[LAK on r2SCAN geometries] O-substituted AlN (P63mc, N-site dopant fraction 1.39%, dopant density 6.7×10²⁰ cm⁻³), periodic array of neutral dopants, at the undoped r2SCAN lattice, no spin-orbit coupling (remark: the same calculation in HSE06 missed its lab check): theoretical change in Eg on adding as many electrons to the undoped host in jellium = -0.022 eV
[r²SCAN] Be-doped Ge (Fd-3m, 6.8×10²⁰ cm⁻³, 1.56 at.% substitutional Be), periodic array of neutral dopants, at the undoped r2SCAN lattice, no spin-orbit coupling, conduction band edge taken at L (remark: the same calculation in HSE06 missed its lab check; the band edge that is followed isn't the host's outermost in this method): theoretical change in Eg on adding as many holes to the undoped host in jellium = 0.015 eV
[HSE06 on r2SCAN geometries] AlAs (F-43m) with a substitutional tin concentration of 1.4×10²¹ cm⁻³ (6.25% of the aluminum sublattice), periodic array of neutral dopants, at the undoped r2SCAN lattice, no spin-orbit coupling (remark: this method missed its lab check): theoretical change in Eg on adding as many electrons to the undoped host in jellium = -0.069 eV, electron effective mass from the plasma frequency (undoped host in jellium, same n) = 0.417 mₑ, unscreened ωp of the jellium-compensated pristine host at equal electron concentration = 2.13 eV
[HSE06 on r2SCAN geometries] B-doped diamond (Fd-3m) with [B] = 1.4×10²¹ cm⁻³ (0.781 at.% on C sites), periodic array of neutral dopants, at the undoped r2SCAN lattice, no spin-orbit coupling (remark: this method missed its lab check): theoretical change in Eg on adding as many holes to the undoped host in jellium = -0.040 eV, hole optical effective mass (undoped host, same hole concentration, jellium background) = 0.488 mₑ, unscreened plasma energy Ep of the host crystal with the same hole density compensated by jellium instead of dopant ions = 1.98 eV